Formula & Space group & Case & Method & Remark & Formation enthalpy [eV] \\
\hline
Ba$_2$PCl & R-3m, no. 166 & neutral P antisite on the Cl site, 28-atom supercell, referenced to the pure elements & MS2 & doubtful: it includes the strain energy of another functional's geometry & 4.33 \\
HfTa$_2$C$_3$ & P-3m1, no. 164 & neutral Ta antisite on the Hf site, 48-atom supercell, referenced to the pure elements & PET-OMat-S (machine-learned potential) & - & 0.90 \\
W$_4$S$_3$Se$_5$ & P3m1, no. 156 & neutral Se antisite on the W site (site 1 of 4), 36-atom supercell, referenced to the pure elements & MACE-MPA-0+D3(BJ) (machine-learned potential) & - & 4.19 \\
In2PAs & Pm & neutral As vacancy (site 3 of 3), 24-atom cell, from the pure elements & DFT-PBEsol & - & 2.32 \\
zircon-type HfSiO$_4$ & - & neutral Si vacancy, 36-atom supercell, referenced to the pure elements & DFT (LDA) & doubtful: it includes the strain energy of another functional's geometry & 15.63 \\
WZrS3Se & P3m1 & neutral W vacancy, 24-atom cell, from the pure elements & DFT-PBE & doubtful: it includes the strain energy of another functional's geometry & 4.68 \\
thenardite (Na$_2$SO$_4$) & - & neutral Na self-interstitial, 42-atom supercell, referenced to the pure elements & DFT-PBEsol & - & 2.92 \\
CdHgS2 & P3m1 & neutral S interstitial, 36-atom cell, from the pure elements & revTPSS & doubtful: it includes the strain energy of another functional's geometry & 1.43 \\
SnSSe & P3m1, no. 156 & neutral S vacancy (site 2 of 2), 24-atom supercell, referenced to the pure elements & PBE+D3(BJ) & - & 1.67 \\
AlBN$_2$ & P3m1, no. 156 & neutral O interstitial defect, referenced to the elemental phases, 36 atoms per supercell, biaxial ε$_∥$ = -1.6% in (0001) & DFT-PBEsol & - & -0.14 \\
In$_2$GaSbAs$_2$ & P3m1, no. 156 & neutral As self-interstitial, 36-atom supercell, referenced to the pure elements & r²SCAN+rVV10 & doubtful: it includes the strain energy of another functional's geometry & 2.43 \\
CaMgSi & Pnma, no. 62 & neutral Mg antisite on the Si site, 24-atom supercell, referenced to the pure elements & SevenNet-l3i5 (machine-learned potential) & - & 1.81 \\
Li$_2$VO$_2$ & C2/m, no. 12 & neutral Li antisite on the vanadium site, 30-atom supercell, referenced to the pure elements & DFT-PBEsol & doubtful: the cell's symmetry or starting geometry may have kept it from a lower structure & -2.55 \\
cubic CdTe & F-43m, no. 216 & neutral Cd antisite on the Te site, Cd-rich limit, 32-atom supercell & DFT (LDA) & - & 2.62 \\
ZrTiSi$_4$ & F222, no. 22 & neutral Si vacancy (next to 9 Si, 2 Ti and 3 Zr), 36-atom supercell, referenced to the pure elements & PET-OMat-S (machine-learned potential) & - & 2.12 \\
Ta3TiC4 & Pmmm & neutral Ti-on-Ta antisite (site 1 of 2), 32-atom cell, from the pure elements & DFT-PBE & - & -0.74 \\